PET-OMat-S+D3(BJ) (machine-learned potential) gives MoWSe3Te in No. 156 (uniaxially strained by -0.75% along [1-100]) a V/N of 20.8 Å3/atom.